* TaWS4 (Cm, no. 8): optB86b-vdW (remark: doubtful: it includes the strain energy of another functional's geometry) heat of formation -1.09 eV/atom
* NiSi2P3 (Imm2, no. 44): r²SCAN DOS within ~0.2 eV of E_F 0.218 states/eV per atom
* HfZrSe4, neutral Va_Zr in a sheet, 24-atom cell: r²SCAN (remark: doubtful) cell spin magnetic moment 2 Bohr magnetons
* CdSnAs2(11-20) surface (R-3m, no. 166), 6.0 Å film: PBEsol workfunction 4.52 eV